DFT results

Calculations on substitutional Y on the Ta site in amorphous Ru37Ta37N26 (mean over sites) with PBEsol on r2SCAN geometries (remark: not checked against measurements; a learned potential made the glass; only 2 sites gave a value; sites were chosen for an easy hop of the host's atom) yield a jump barrier into an adjacent tantalum vacancy of 0.38 eV.